| Formula | Case | Method | Remark | Result |
|---|---|---|---|---|
| Si(100)-(2×1) with one Si–OH and one Si–H per dimer and all Si–OH sites along the same edge of the row | aniline adsorbed, 1.18 nm² supercell | transition-state theory on r²SCAN+rVV10 | not checked against measurements | Arrhenius activation energy of molecular desorption (250 °C) 0.66 eV; log10 of the prefactor of molecular desorption in s⁻¹ (250 °C) 17.8; log10 of the rate constant of molecular desorption in s⁻¹ (150 °C) 9.9; log10 of the rate constant of molecular desorption in s⁻¹ (250 °C) 11.4; log10 of the rate constant of molecular desorption in s⁻¹ (350 °C) 12.4; log10 of the rate constant of molecular desorption in s⁻¹ (450 °C) 13.1 |
| clean (0001) facet of Ru | FC6H4NH2 adsorbed, 1.01 nm² supercell | transition-state theory on rev-vdW-DF2//r²SCAN+rVV10 | this method missed its lab check on desorption | Arrhenius activation energy of molecular desorption (250 °C) 2.88 eV; log10 of the rate constant of molecular desorption in s⁻¹ (150 °C) -15.3; log10 of the rate constant of molecular desorption in s⁻¹ (250 °C) -8.7; log10 of the rate constant of molecular desorption in s⁻¹ (350 °C) -4.3; log10 of the rate constant of molecular desorption in s⁻¹ (450 °C) -1.1 |
| amorphous Al2O3 film surface with an areal OH density of 7.2/nm² | bis(ethylbenzene)molybdenum adsorbed on a full inhibitor layer of butylphosphonic acid (bound by BuPO3H2 + OH* → PC4H10O3* + H2O; 5.4 per nm²), 1.11 nm² supercell | transition-state theory on rev-vdW-DF2//r²SCAN+rVV10 | not checked against measurements; crowded by its periodic images; one patch of a glass that a learned potential made; the reference layer relaxed to a lower form; the slab has a lower form; with estimated vibrations | Arrhenius activation energy of molecular desorption (250 °C) 0.59 eV; log10 of the rate constant of molecular desorption in s⁻¹ (150 °C) 11.4; log10 of the rate constant of molecular desorption in s⁻¹ (250 °C) 12.8 |
| TiN(111), with a full layer of O in the places of the next N, and H on one O in three | pentakis(dimethylamido)tantalum adsorbed, 0.93 nm² cell | transition-state theory on rev-vdW-DF2//r²SCAN+rVV10 | not checked against measurements | Arrhenius activation energy of molecular desorption (250 °C) 0.83 eV; log10 of the rate constant of molecular desorption in s⁻¹ (150 °C) 9.2; log10 of the rate constant of molecular desorption in s⁻¹ (250 °C) 11.1; log10 of the rate constant of molecular desorption in s⁻¹ (350 °C) 12.4 |